Formula	Symmetry	Theory	Remark	Result
face-centered cubic gold(111)/cubic antiperovskite K₃OI(100) stack	-	r2SCAN+rVV10	this method failed a lab check: work of separation	work per unit area to separate the interface into two free surfaces 0.929 J/m^2
P63/m Si3N4(10-10) on R3c BiFeO3(11-20)	-	r2SCAN+rVV10 with HSE06 band edges	-	valence-band offset (Si₃N₄ minus BiFeO₃) 0.614 eV; conduction-band offset (Si₃N₄ minus BiFeO₃) 3.02 eV
MgNi₂P (magnesium nickel phosphide)	Pnma, No. 62	r2SCAN meta-GGA	-	incompressibility 149 GPa
tetragonal manganese aluminum (001) contact on gallium selenide (0001) (P6₃/mmc)	-	r2SCAN+rVV10 with HSE06 band edges	this method failed a lab check: a barrier's change between two metals on one substrate	Ec − EF at the interface 1.31 eV; EF − Ev at the interface 0.480 eV
D8m pentatungsten trisilicide (110)/orthorhombic Ag₂BaSnS₄(001) stack	-	r2SCAN+rVV10	-	shortest interatomic distance across the interface 2.32 Å; interface dipole potential -0.144 eV
cubic hafnium nitride (100)/tetragonal Rb₂HgO₂(001) stack, coincidence cell 2	-	r2SCAN+rVV10	this method failed a lab check: work of separation	work per unit area to separate the interface into two free surfaces 1.86 J/m^2
MoSSe/hafnium diselenide heterobilayer	-	r2SCAN+rVV10	-	binding energy between the layers 15.7 meV/Å²; interface spacing 3.51 Å; interface dipole energy -0.0492 eV
Pnma BaI2(100) on P63/mmc WS2(0001)	-	r2SCAN+rVV10	-	work per unit area to separate the interface into two free surfaces 0.151 J/m^2; shortest interatomic distance across the interface 3.51 Å; interface dipole potential -0.0916 eV
monoclinic hafnium oxide (111̄)/cubic indium antimonide (100) stack	-	r2SCAN+rVV10	-	work per unit area to separate the interface into two free surfaces 0.523 J/m^2; shortest interatomic distance across the interface 2.30 Å; interface dipole potential -0.547 eV
yttrium indium oxide/YLuO₃ interface (substrate: BaSn₀.₅Ti₀.₅O₃(001))	-	a dielectric-dependent hybrid + SOC	this method failed a lab check: barrier for electrons	conduction-band offset (YLuO₃ minus YInO₃) 2.05 eV
Pm-3m YPt3(110) on P-4m2 Ga2AsP(100) [zincblende (110)]	-	r2SCAN+rVV10 with HSE06 band edges	this method failed a lab check: a barrier's change between two metals on one substrate	Ec − EF at the interface 1.03 eV; EF − Ev at the interface 0.730 eV
F-43m AlP(110) on Pnma YScO3(100)	-	r2SCAN+rVV10	-	work per unit area to separate the interface into two free surfaces 1.99 J/m^2; shortest interatomic distance across the interface 1.79 Å; interface dipole potential 1.56 eV